DFT results

Task: estimate the DFT (PBE) result for the (010) facet of orthorhombic HFeSe$_{2}$ in #58 (8.9 Å thick).
Answer: magnetic moment per atom 0.5 Bohr magnetons per atom

Q: What does DFT (PBEsol) give for the (001) facet of tetragonal Mn$_{2}$As in #129 (12.6 Å thick)?
A: The magnetic moment per atom is 1.7 Bohr magnetons per atom.

Q: What does hybrid DFT (HSE06) give for a sheet of α-TiCl$_{3}$ (3 layers thick)?
A: The magnetic moment per atom is 0.2 Bohr magnetons per atom.

Q: What does DFT (PBE) give for the (111) facet of Ni (4.0 Å thick)?
A: The magnetic moment per atom is 0.7 Bohr magnetons per atom.